Relaxed structures from a DFT study of an O vacancy holding one H in amorphous In-Sn-Zn oxide (In:Sn:Zn = 3:1:2)

They can include metastable forms and reference structures, such as a clean host or a free molecule. Learned potentials proposed many of the starting structures, and made any amorphous part.

A periodic cell (HIn30O84Sn10Zn20, charge -1), relaxed in r2SCAN:
145
Lattice="12.2868 0 0 0 12.2868 0 0 0 12.2868" pbc="T T T"
O 10.041 3.633 0.029
O 3.766 3.727 0.063
O 4.859 0.149 0.151
O 8.546 0.951 0.233
Zn 6.6 1.248 0.192
In 7.998 4.315 0.197
O 10.894 8.369 0.215
O 3.382 9.616 0.215
In 6.996 7.507 0.317
In 2.114 11.325 0.536
O 2.023 1.253 0.666
Zn 3.903 1.915 0.978
O 6.453 3.068 0.971
Zn 5.077 10.53 0.951
Zn 4.99 4.813 1.175
O 11.224 5.645 1.345
Sn 3.585 7.775 1.332
O 5.523 8.534 1.32
Zn 11.232 10.143 1.335
O 8.283 6.063 1.363
O 1.457 7.725 1.45
Zn 9.981 7.167 1.579
O 9.677 11.217 1.587
O 11.171 1.906 1.875
Zn 0.83 2.067 1.969
Sn 10.697 3.846 2.206
Zn 0.672 6 2.34
O 3.867 6.017 2.26
In 9.345 0.919 2.408
H 4.495 11.267 2.381
O 8.725 3.225 2.478
O 0.576 4.014 2.539
In 7.881 10.235 2.455
O 1.436 10.926 2.493
O 8.517 8.272 2.587
O 7.194 0.846 2.829
O 4.732 1.98 2.802
Sn 6.716 2.847 3.035
O 11.555 9.164 2.972
O 6.105 4.791 3.112
O 3.289 8.691 3.093
Sn 1.264 8.926 3.288
In 7.678 6.366 3.453
In 5.54 12.133 3.699
O 1.458 1.683 3.835
O 9.911 6.544 3.901
O 6.338 10.158 3.878
O 0.893 7.045 3.955
Zn 4.888 8.895 4.077
O 10.828 3.852 4.268
In 4.369 5.641 4.333
In 9.966 8.615 4.284
In 3.466 2.214 4.45
O 8.928 10.498 4.357
In 1.549 11.926 4.365
O 9.778 0.93 4.486
O 2.879 4.119 4.481
O 5.877 7.212 4.531
O 3.674 0.161 4.716
In 0.725 3.646 4.68
O 1.627 9.891 5.027
O 6.437 2.683 5.09
O 7.934 5.455 5.388
Zn 10.28 2.394 5.524
In 10.193 5.393 5.635
In 10.115 11.579 5.699
Zn 1.147 6.683 5.79
O 4.447 9.644 5.808
O 12.226 11.835 5.796
O 8.361 8.272 5.867
In 7.227 10.14 5.868
O 6.125 11.973 5.862
O 3.154 6.478 6.014
O 10.973 9.4 6.058
O 0.129 5.104 6.157
O 12.161 2.51 6.395
Sn 7.131 3.998 6.5
O 5.338 5.117 6.487
In 6.743 7.06 6.53
In 3.921 11.496 6.656
O 2.197 0.658 6.838
O 9.246 3.587 6.823
In 0.555 9.922 6.861
Zn 6.212 1.137 6.993
In 3.332 8.405 6.989
O 2.744 3.574 7.285
O 1.17 7.95 7.257
O 8.824 10.795 7.254
Sn 0.266 0.758 7.433
O 10.146 6.482 7.391
In 9.785 8.544 7.531
O 6.334 8.965 7.517
O 10.455 0.761 7.551
Sn 3.625 5.325 7.739
O 2.591 10.253 7.741
O 6.76 2.645 7.897
In 0.596 3.999 7.968
Zn 3.124 1.882 8.111
O 7.319 5.718 8.11
O 4.657 0.513 8.152
Zn 10.104 2.574 8.384
O 4.133 7.214 8.521
O 0.143 11.3 8.629
O 0.758 2.039 8.933
O 1.814 5.529 8.872
In 9.29 5.444 8.969
In 9.204 11.904 8.972
Zn 0.703 7.323 9.08
O 11.018 4.158 9.189
O 8.512 8.475 9.186
O 11.284 8.447 9.256
Sn 6.716 9.438 9.416
Zn 1.871 10.604 9.478
O 4.419 4.727 9.608
Zn 7.468 2.483 9.701
O 9.182 1.576 9.795
In 6.204 5.759 9.947
O 4.854 10.219 9.899
O 7.393 11.261 9.975
O 3.222 1.981 10.094
O 1.811 8.756 10.13
In 4.572 0.071 10.273
O 7.859 4.311 10.312
In 3.881 8.398 10.418
O 6.048 7.831 10.501
O 5.991 1.732 10.631
O 9.986 10.712 10.6
Zn 11.81 11.37 10.63
Zn 4.676 3.122 10.726
Sn 9.886 8.437 10.718
O 9.776 6.368 10.793
O 2.315 11.957 10.756
Sn 1.373 1.716 10.908
In 2.439 5.125 11.029
O 0.591 6.392 11.043
O 11.851 0.912 11.26
O 0.93 3.665 11.354
In 11.391 4.962 11.356
Zn 10.139 1.759 11.628
O 3.442 6.846 11.778
O 8.259 8.953 11.848
In 0.685 8.307 11.888
In 8.35 11.133 12.027
O 6.208 5.612 12.077
O 0.307 10.407 12.185

A periodic cell (HIn30O84Sn10Zn20, charge -1), relaxed in HSE06:
145
Lattice="12.2868 0 0 0 12.2868 0 0 0 12.2868" pbc="T T T"
O 10.034 3.643 0.02
O 3.764 3.745 0.042
O 4.845 0.178 0.132
O 8.539 0.919 0.229
Zn 6.603 1.266 0.162
In 8.006 4.343 0.178
O 10.9 8.362 0.199
O 3.41 9.634 0.236
In 6.98 7.507 0.3
In 2.116 11.316 0.533
O 2.002 1.251 0.653
Zn 3.891 1.91 0.939
O 6.492 3.087 0.954
Zn 5.128 10.54 0.951
Zn 4.989 4.828 1.16
Sn 3.588 7.785 1.342
O 5.523 8.5 1.322
Zn 11.23 10.139 1.347
O 11.202 5.63 1.375
O 8.264 6.076 1.359
O 1.466 7.743 1.453
Zn 9.963 7.169 1.556
O 9.674 11.214 1.604
O 11.147 1.916 1.877
Zn 0.808 2.064 1.964
Sn 10.688 3.842 2.224
O 3.879 6.03 2.27
In 9.336 0.907 2.41
Zn 0.647 6.009 2.363
H 4.547 11.306 2.39
O 8.734 3.229 2.499
In 7.875 10.21 2.459
O 1.452 10.935 2.495
O 0.564 4.012 2.562
O 8.533 8.263 2.615
O 4.739 2.024 2.753
O 7.195 0.872 2.854
Sn 6.724 2.864 3.013
O 11.57 9.159 2.982
O 6.118 4.803 3.106
O 3.294 8.705 3.092
Sn 1.276 8.939 3.285
In 7.685 6.37 3.459
In 5.577 12.13 3.729
O 1.457 1.678 3.825
O 9.904 6.548 3.943
O 6.353 10.154 3.907
O 0.914 7.066 3.958
Zn 4.891 8.895 4.101
O 10.831 3.854 4.276
In 4.379 5.635 4.336
In 9.978 8.615 4.292
In 3.466 2.216 4.361
O 8.938 10.485 4.364
In 1.552 11.934 4.367
O 9.793 0.913 4.478
O 2.889 4.109 4.506
O 5.881 7.201 4.548
O 3.691 0.187 4.709
In 0.726 3.635 4.69
O 1.613 9.913 5.015
O 6.444 2.707 5.055
O 7.925 5.455 5.394
Zn 10.282 2.386 5.513
In 10.184 5.377 5.645
In 10.116 11.576 5.699
Zn 1.158 6.671 5.79
O 4.411 9.643 5.821
O 12.219 11.835 5.793
O 8.373 8.277 5.889
In 7.253 10.143 5.878
O 6.125 11.963 5.878
O 3.166 6.472 6.029
O 10.969 9.399 6.079
O 0.139 5.09 6.159
O 12.167 2.501 6.396
Sn 7.12 3.989 6.472
O 5.343 5.114 6.505
In 6.764 7.057 6.529
In 3.9 11.494 6.646
O 2.181 0.638 6.831
O 9.233 3.58 6.807
In 0.558 9.928 6.848
Zn 6.183 1.118 7.028
In 3.32 8.403 7.002
O 1.17 7.961 7.246
O 8.819 10.832 7.248
O 2.736 3.593 7.324
Sn 0.26 0.748 7.431
O 10.142 6.463 7.392
In 9.797 8.518 7.535
O 6.344 8.963 7.508
O 10.468 0.751 7.564
Sn 3.626 5.333 7.747
O 2.581 10.25 7.737
O 6.763 2.648 7.868
In 0.607 3.995 7.969
Zn 3.087 1.872 8.11
O 7.328 5.742 8.118
O 4.628 0.495 8.154
Zn 10.105 2.562 8.371
O 4.105 7.225 8.53
O 0.144 11.295 8.623
O 0.773 2.029 8.92
O 1.81 5.534 8.887
In 9.292 5.434 8.966
In 9.203 11.89 8.986
Zn 0.718 7.334 9.081
O 11.019 4.15 9.177
O 8.523 8.504 9.181
O 11.278 8.43 9.26
Sn 6.711 9.434 9.399
Zn 1.861 10.596 9.474
O 4.436 4.743 9.592
Zn 7.457 2.493 9.681
O 9.163 1.565 9.776
In 6.213 5.765 9.932
O 4.856 10.215 9.902
O 7.403 11.228 9.98
O 3.21 1.962 10.1
O 1.815 8.751 10.155
In 4.55 0.072 10.276
O 7.861 4.317 10.301
In 3.884 8.401 10.429
O 6.051 7.835 10.479
O 5.977 1.737 10.604
O 9.979 10.709 10.611
Zn 4.657 3.128 10.698
Sn 9.887 8.427 10.712
Zn 11.8 11.373 10.651
O 9.792 6.36 10.774
O 2.3 11.951 10.76
Sn 1.365 1.713 10.903
In 2.428 5.139 11.037
O 0.588 6.379 11.081
O 11.844 0.927 11.243
O 0.934 3.661 11.335
In 11.392 4.949 11.347
Zn 10.113 1.757 11.62
O 3.436 6.859 11.788
In 0.683 8.299 11.899
O 8.281 8.91 11.853
In 8.328 11.098 12.05
O 6.216 5.622 12.052
O 0.313 10.398 12.194

A periodic cell (In30O85Sn10Zn20), relaxed in r2SCAN:
145
Lattice="12.2868 0 0 0 12.2868 0 0 0 12.2868" pbc="T T T"
O 10.105 3.691 0.004
O 3.749 3.678 0.079
O 8.72 1.022 0.215
O 10.898 8.395 0.18
In 8.008 4.284 0.253
In 7.014 7.496 0.267
O 3.383 9.554 0.258
O 4.273 0.026 0.396
Zn 6.68 1.048 0.454
O 1.897 1.345 0.634
In 2.22 11.404 0.557
O 6.824 11.28 0.722
O 6.435 2.98 0.955
Zn 5.087 10.431 0.96
Zn 3.818 1.922 1.123
Zn 4.932 4.831 1.13
O 11.281 5.714 1.291
O 8.311 6.138 1.319
Sn 3.562 7.753 1.311
O 5.527 8.386 1.342
Zn 11.217 10.149 1.313
O 1.428 7.755 1.44
Zn 9.994 7.186 1.571
O 9.577 11.149 1.586
O 11.201 1.955 1.91
Zn 0.865 2.112 2.041
Sn 10.727 3.908 2.142
O 3.742 5.973 2.193
In 9.411 0.94 2.322
Zn 0.737 6.043 2.341
O 8.711 3.42 2.37
O 0.571 4.069 2.502
O 8.423 8.406 2.541
In 7.749 10.366 2.47
O 1.566 10.983 2.541
O 7.281 0.97 2.795
O 4.732 2.051 2.966
Sn 6.72 2.965 2.996
O 6.077 4.89 3.038
O 11.545 9.301 3.012
O 3.285 8.602 3.127
O 5.742 10.584 3.113
Sn 1.28 8.999 3.296
In 7.635 6.434 3.409
O 9.851 6.629 3.815
In 5.692 0.205 3.939
O 1.558 1.771 3.9
O 0.853 7.121 3.962
Zn 4.933 9.025 3.988
O 10.816 3.897 4.216
In 4.319 5.759 4.229
In 9.865 8.697 4.217
O 9.825 0.887 4.402
O 2.828 4.255 4.39
O 8.586 10.529 4.437
In 1.63 12.019 4.403
O 5.884 7.306 4.486
In 0.735 3.7 4.624
O 3.771 0.254 4.802
In 3.546 2.399 4.818
O 6.468 2.686 5.031
O 1.751 9.944 5.044
O 7.932 5.434 5.338
Zn 10.316 2.382 5.417
In 10.153 5.429 5.549
In 10.079 11.554 5.643
O 12.206 11.83 5.738
Zn 1.192 6.678 5.77
O 4.71 9.639 5.822
O 8.32 8.264 5.882
O 3.202 6.461 6.004
O 10.959 9.401 5.955
O 6.243 11.982 5.971
O 0.119 5.122 6.122
In 7.151 10.081 6.118
O 12.17 2.516 6.348
O 5.441 5.165 6.431
Sn 7.163 3.938 6.484
In 6.751 7.001 6.536
In 3.936 11.46 6.648
O 9.243 3.531 6.715
O 2.187 0.565 6.822
In 0.578 9.909 6.786
O 3.451 3.225 6.918
In 3.469 8.346 6.983
O 1.206 7.941 7.244
Zn 6.185 1.014 7.321
O 8.903 10.723 7.251
Sn 0.258 0.75 7.386
O 10.149 6.443 7.352
O 10.457 0.763 7.493
In 9.83 8.518 7.485
Sn 3.732 5.146 7.636
O 6.328 8.864 7.696
O 2.701 10.156 7.715
In 0.352 3.999 7.942
O 6.827 2.612 7.955
O 7.342 5.632 8.117
Zn 3.095 1.798 8.159
O 4.63 0.344 8.278
Zn 9.919 2.551 8.3
O 4.109 7.078 8.532
O 0.169 11.271 8.542
O 1.943 5.15 8.674
O 0.89 2.07 8.827
In 9.329 11.872 8.918
In 9.27 5.462 8.98
Zn 0.699 7.43 9.04
O 10.912 4.1 9.178
O 8.565 8.385 9.151
O 11.289 8.483 9.185
Zn 1.902 10.599 9.392
O 4.463 4.576 9.591
Sn 6.825 9.38 9.588
O 9.147 1.533 9.754
Zn 7.392 2.372 9.85
O 7.527 11.248 9.883
In 6.21 5.648 9.963
O 3.244 1.955 10.117
O 1.854 8.789 10.114
O 4.964 10.165 10.113
O 7.858 4.223 10.363
In 3.916 8.336 10.397
In 4.472 12.268 10.437
O 6.069 7.714 10.509
O 10.136 10.688 10.541
Zn 11.96 11.379 10.644
Sn 9.915 8.448 10.678
O 2.209 11.951 10.699
Zn 4.73 3.001 10.837
O 0.633 6.446 10.821
O 9.808 6.385 10.776
O 5.978 1.503 10.853
Sn 1.372 1.764 10.893
In 2.507 5.071 10.89
O 11.838 0.963 11.098
O 0.925 3.727 11.263
In 11.436 5.04 11.35
Zn 10.187 1.868 11.513
O 3.411 6.796 11.737
O 8.19 9.032 11.692
In 0.733 8.334 11.863
In 8.562 11.241 11.875
O 6.223 5.552 12.099
O 0.358 10.437 12.251

A periodic cell (HIn30O84Sn10Zn20, charge +1), relaxed in r2SCAN:
145
Lattice="12.2868 0 0 0 12.2868 0 0 0 12.2868" pbc="T T T"
O 3.727 3.683 0.046
O 8.595 1.075 0.231
In 8.021 4.282 0.219
O 10.913 8.372 0.212
In 6.856 7.375 0.264
O 3.346 9.646 0.328
O 4.823 0.071 0.365
Zn 6.569 1.208 0.357
In 2.097 11.363 0.561
O 2.018 1.281 0.668
H 8.706 8.849 0.676
O 6.403 3.082 0.976
Zn 5.058 10.463 1.019
Zn 3.854 1.977 1.149
Zn 4.922 4.798 1.123
O 11.298 5.682 1.275
O 8.274 6.131 1.313
Sn 3.527 7.781 1.308
O 5.489 8.453 1.298
Zn 11.217 10.169 1.329
O 1.418 7.748 1.442
Zn 10.035 7.117 1.649
O 9.602 11.226 1.601
O 11.22 1.925 1.88
Zn 0.89 2.077 2.032
Sn 10.756 3.879 2.124
O 3.78 5.996 2.167
Zn 0.76 6.011 2.334
In 9.383 1.007 2.359
O 8.735 3.345 2.374
O 0.588 4.04 2.482
O 8.499 8.466 2.487
In 7.797 10.435 2.526
O 1.508 10.976 2.551
O 7.223 0.933 2.71
O 4.721 2.085 2.975
Sn 6.731 2.973 3.005
O 11.533 9.299 3.022
O 5.731 10.629 2.986
O 6.084 4.895 3.066
O 3.27 8.608 3.136
Sn 1.258 8.985 3.318
In 7.638 6.436 3.397
O 9.848 6.652 3.796
In 5.643 0.234 3.908
O 1.522 1.766 3.911
Zn 4.937 9.051 3.945
O 0.835 7.098 3.955
O 10.82 3.912 4.2
In 4.32 5.755 4.212
In 9.877 8.718 4.247
O 9.776 0.908 4.444
O 2.807 4.266 4.37
O 5.897 7.338 4.436
In 1.584 12.011 4.417
O 8.577 10.546 4.47
In 0.718 3.702 4.619
O 3.726 0.25 4.773
In 3.492 2.399 4.819
O 6.534 2.663 5.022
O 1.719 9.932 5.063
O 7.958 5.445 5.315
Zn 10.306 2.413 5.421
In 10.175 5.457 5.549
In 10.046 11.591 5.715
Zn 1.185 6.671 5.767
O 4.701 9.674 5.772
O 12.189 11.831 5.776
O 8.313 8.282 5.878
O 6.215 12.002 5.915
O 3.202 6.474 5.979
O 10.909 9.451 6.012
O 0.103 5.122 6.124
In 7.11 10.098 6.074
O 12.145 2.512 6.372
O 5.443 5.168 6.389
Sn 7.187 3.952 6.455
In 6.742 6.993 6.473
In 3.91 11.481 6.634
O 9.268 3.568 6.741
O 2.176 0.586 6.833
In 0.551 9.911 6.823
O 3.436 3.237 6.899
In 3.445 8.373 6.93
Zn 6.182 1.054 7.245
O 1.195 7.939 7.238
O 8.799 10.741 7.306
Sn 0.246 0.749 7.415
O 10.14 6.495 7.352
O 10.436 0.715 7.542
In 9.751 8.554 7.524
Sn 3.728 5.16 7.606
O 6.298 8.837 7.618
O 2.682 10.169 7.71
O 6.831 2.636 7.914
In 0.363 3.994 7.942
Zn 3.104 1.808 8.145
O 7.357 5.674 8.079
O 4.657 0.358 8.243
Zn 9.95 2.531 8.305
O 4.117 7.11 8.489
O 0.192 11.287 8.607
O 1.948 5.155 8.665
O 0.862 2.064 8.856
In 9.291 5.447 8.95
Zn 0.677 7.444 9.029
In 9.232 11.866 8.987
O 10.928 4.095 9.183
O 11.275 8.547 9.168
O 8.523 8.519 9.284
Zn 1.945 10.633 9.426
O 4.464 4.627 9.548
Sn 6.695 9.418 9.466
O 9.156 1.537 9.783
Zn 7.432 2.45 9.779
In 6.227 5.678 9.891
O 4.861 10.154 10.019
O 7.406 11.23 10.004
O 3.244 1.966 10.092
O 1.827 8.806 10.117
O 7.897 4.281 10.325
In 3.874 8.302 10.325
In 4.549 0.016 10.399
O 6.095 7.762 10.514
Zn 11.863 11.368 10.608
O 5.993 1.627 10.734
O 9.84 6.403 10.736
Sn 9.972 8.452 10.695
O 10.01 10.701 10.65
Zn 4.708 3.065 10.771
O 0.625 6.438 10.796
O 2.333 11.951 10.766
Sn 1.394 1.752 10.898
In 2.489 5.08 10.883
O 11.87 0.934 11.175
O 0.931 3.707 11.291
In 11.434 5.014 11.323
Zn 10.186 1.827 11.547
O 3.391 6.834 11.731
In 0.726 8.312 11.862
O 6.173 5.49 12.021
In 8.389 11.304 11.987
O 8.326 8.88 12.052
O 0.299 10.423 12.203
O 10.098 3.67 12.284

A periodic cell (HIn30O84Sn10Zn20, charge +1), relaxed in HSE06:
145
Lattice="12.2868 0 0 0 12.2868 0 0 0 12.2868" pbc="T T T"
O 3.723 3.683 0.032
O 10.102 3.683 -0.001
O 8.592 1.062 0.236
In 8.026 4.29 0.233
O 10.923 8.37 0.184
Zn 6.575 1.236 0.323
In 6.832 7.364 0.258
O 4.808 0.121 0.355
O 3.366 9.687 0.373
H 8.706 8.809 0.649
In 2.089 11.363 0.563
O 1.997 1.279 0.66
O 6.415 3.094 0.983
Zn 5.101 10.489 1.02
Zn 3.862 1.945 1.122
Zn 4.915 4.799 1.108
O 11.275 5.679 1.296
O 8.243 6.132 1.328
Sn 3.53 7.807 1.307
O 5.487 8.443 1.288
Zn 11.222 10.176 1.342
O 1.43 7.76 1.436
Zn 10.012 7.122 1.644
O 9.64 11.252 1.637
O 11.199 1.944 1.898
Zn 0.873 2.081 2.034
Sn 10.743 3.883 2.139
O 3.811 6.027 2.16
Zn 0.734 6.029 2.348
In 9.383 0.993 2.366
O 8.732 3.376 2.378
O 0.569 4.047 2.499
O 8.53 8.463 2.484
In 7.812 10.421 2.492
O 1.499 10.99 2.56
O 7.239 0.968 2.759
O 4.73 2.077 2.977
Sn 6.732 2.976 3.007
O 11.546 9.268 3.019
O 5.751 10.632 3.009
O 6.085 4.888 3.086
O 3.265 8.618 3.133
Sn 1.265 8.998 3.317
In 7.637 6.424 3.411
O 9.828 6.657 3.83
In 5.657 0.229 3.916
O 1.528 1.768 3.914
O 0.862 7.117 3.957
Zn 4.929 9.059 3.96
O 10.818 3.92 4.209
In 4.32 5.761 4.198
In 9.88 8.722 4.245
O 9.787 0.9 4.449
O 2.816 4.266 4.368
O 5.904 7.329 4.444
In 1.584 12.022 4.425
O 8.58 10.534 4.457
In 0.72 3.696 4.619
O 3.739 0.267 4.791
In 3.504 2.406 4.795
O 6.536 2.691 5.021
O 1.703 9.952 5.054
O 7.952 5.448 5.333
Zn 10.309 2.413 5.42
In 10.164 5.449 5.555
In 10.046 11.589 5.711
Zn 1.192 6.658 5.768
O 4.668 9.662 5.791
O 12.182 11.83 5.777
O 8.313 8.29 5.89
O 6.22 11.988 5.916
O 3.215 6.459 5.984
O 10.904 9.45 6.014
O 0.117 5.103 6.123
In 7.142 10.109 6.084
O 12.15 2.502 6.376
O 5.464 5.181 6.433
Sn 7.186 3.954 6.455
In 6.756 6.996 6.48
In 3.894 11.466 6.633
O 9.259 3.568 6.739
O 2.157 0.563 6.83
In 0.548 9.918 6.811
O 3.469 3.231 6.884
In 3.42 8.365 6.928
Zn 6.156 1.048 7.25
O 1.186 7.947 7.229
O 10.144 6.493 7.342
O 8.816 10.761 7.3
Sn 0.238 0.736 7.418
In 9.754 8.548 7.519
O 10.445 0.702 7.558
Sn 3.739 5.152 7.603
O 6.318 8.849 7.612
O 2.668 10.161 7.707
O 6.842 2.63 7.895
In 0.372 3.979 7.937
Zn 3.086 1.803 8.125
O 7.383 5.688 8.093
O 4.636 0.34 8.238
Zn 9.958 2.516 8.3
O 4.08 7.121 8.481
O 0.19 11.282 8.606
O 1.972 5.106 8.661
O 0.861 2.051 8.848
In 9.31 5.444 8.94
Zn 0.666 7.488 9.035
In 9.224 11.852 9.005
O 10.936 4.092 9.161
O 11.259 8.56 9.166
O 8.53 8.53 9.273
Zn 1.934 10.633 9.427
O 4.489 4.646 9.532
Sn 6.695 9.407 9.462
O 9.147 1.525 9.772
Zn 7.433 2.454 9.768
In 6.255 5.665 9.89
O 4.865 10.139 10.028
O 7.403 11.209 9.975
O 3.227 1.958 10.081
O 1.832 8.807 10.14
O 7.908 4.281 10.336
In 3.878 8.287 10.303
In 4.534 0.015 10.397
O 6.096 7.748 10.49
Zn 11.833 11.373 10.636
O 5.977 1.632 10.706
Zn 4.684 3.068 10.745
O 9.876 6.4 10.703
Sn 9.966 8.449 10.687
O 9.978 10.703 10.676
O 0.627 6.434 10.796
O 2.338 11.95 10.771
Sn 1.391 1.753 10.893
In 2.482 5.093 10.876
O 11.873 0.948 11.168
O 0.937 3.71 11.274
In 11.437 5.011 11.322
Zn 10.166 1.822 11.55
O 3.385 6.851 11.728
In 0.722 8.308 11.869
O 6.181 5.488 12.009
O 8.338 8.782 12.027
In 8.313 11.28 12.026
O 0.308 10.418 12.206

A periodic cell (HIn30O84Sn10Zn20, charge +1), relaxed in r2SCAN:
145
Lattice="12.2868 0 0 0 12.2868 0 0 0 12.2868" pbc="T T T"
O 3.773 3.666 0.021
O 8.597 0.999 0.217
In 8.016 4.304 0.232
O 10.816 8.405 0.209
Zn 6.578 1.165 0.346
In 6.978 7.476 0.259
O 3.326 9.654 0.322
O 4.791 0.07 0.369
In 2.076 11.353 0.582
O 2.009 1.276 0.659
O 6.416 3.045 0.941
Zn 5.043 10.445 1.004
Zn 3.855 1.977 1.148
Zn 4.936 4.833 1.102
O 5.489 8.453 1.247
O 11.283 5.697 1.269
O 8.299 6.141 1.315
Sn 3.529 7.778 1.285
O 1.405 7.756 1.427
Zn 11.204 10.135 1.361
Zn 10.001 7.159 1.623
O 9.606 11.203 1.67
O 11.209 1.93 1.865
Zn 0.88 2.075 2.032
Sn 10.751 3.889 2.126
O 3.766 5.997 2.157
Zn 0.748 6.018 2.317
In 9.377 1.007 2.365
O 8.728 3.343 2.369
O 0.586 4.043 2.469
In 7.79 10.354 2.537
O 8.422 8.392 2.572
O 1.483 10.97 2.559
O 7.227 0.935 2.713
O 4.725 2.069 2.966
Sn 6.718 2.966 2.988
O 6.082 4.891 3.044
O 11.53 9.259 3.034
O 5.728 10.617 2.971
O 3.279 8.62 3.109
Sn 1.265 8.972 3.313
In 7.629 6.432 3.407
O 9.868 6.622 3.804
In 5.66 0.211 3.907
O 1.549 1.761 3.897
O 0.866 7.086 3.947
Zn 4.936 9.048 3.959
O 10.831 3.892 4.199
In 4.313 5.767 4.204
In 9.864 8.677 4.256
O 9.801 0.911 4.434
O 2.825 4.259 4.364
In 1.622 12.009 4.405
O 5.878 7.332 4.46
O 8.581 10.529 4.479
In 0.739 3.711 4.604
O 3.749 0.245 4.792
In 3.523 2.4 4.815
O 6.509 2.678 5.021
O 1.754 9.924 5.055
O 7.95 5.467 5.327
Zn 10.334 2.402 5.439
In 10.175 5.437 5.546
In 10.088 11.572 5.652
Zn 1.175 6.679 5.769
O 4.704 9.656 5.789
O 12.226 11.837 5.765
O 8.321 8.285 5.918
O 6.231 11.993 5.926
O 3.184 6.464 5.976
O 10.955 9.438 5.969
O 0.107 5.127 6.114
In 7.166 10.114 6.158
O 12.208 2.532 6.347
O 5.439 5.185 6.399
Sn 7.178 3.972 6.452
In 6.728 7.026 6.515
O 9.27 3.577 6.726
In 3.941 11.462 6.652
In 0.577 9.926 6.798
O 2.211 0.57 6.865
O 3.461 3.226 6.903
In 3.434 8.363 6.923
Zn 6.172 1.074 7.221
O 1.178 7.949 7.243
O 8.915 10.775 7.296
Sn 0.282 0.776 7.396
O 10.185 6.478 7.35
O 10.486 0.816 7.478
In 9.841 8.541 7.496
Sn 3.73 5.159 7.606
O 6.296 8.898 7.698
O 2.691 10.165 7.736
O 6.823 2.646 7.908
In 0.363 4.015 7.935
O 7.349 5.661 8.089
Zn 3.133 1.806 8.152
O 4.686 0.325 8.273
Zn 9.953 2.591 8.311
O 4.087 7.102 8.479
O 0.131 11.301 8.588
O 1.954 5.149 8.672
O 0.868 2.082 8.861
In 9.471 11.909 8.928
In 9.281 5.485 8.951
Zn 0.666 7.443 9.034
O 8.555 8.465 9.146
O 10.931 4.134 9.189
O 11.273 8.543 9.227
Zn 1.865 10.598 9.414
O 4.462 4.578 9.554
Sn 6.78 9.31 9.605
O 9.182 1.544 9.761
Zn 7.447 2.449 9.762
In 6.222 5.619 9.931
O 7.511 11.32 9.851
H 6.856 12.042 9.853
O 3.243 1.918 10.113
O 1.828 8.793 10.131
O 4.994 10.158 10.177
O 7.893 4.254 10.335
In 3.885 8.302 10.317
In 4.401 12.273 10.437
O 6.019 7.658 10.481
O 10.028 10.727 10.616
O 6.03 1.493 10.673
Sn 9.877 8.464 10.693
Zn 11.894 11.364 10.657
Zn 4.745 2.993 10.762
O 0.6 6.432 10.795
O 9.777 6.409 10.765
O 2.243 11.921 10.762
Sn 1.366 1.766 10.904
In 2.5 5.069 10.88
O 11.848 0.939 11.171
O 0.931 3.714 11.305
In 11.412 5.023 11.33
Zn 10.162 1.83 11.553
O 8.041 9.091 11.614
O 3.373 6.826 11.719
In 0.667 8.296 11.854
O 6.224 5.544 12.071
In 8.503 11.209 12.058
O 0.279 10.4 12.234
O 10.087 3.669 12.283
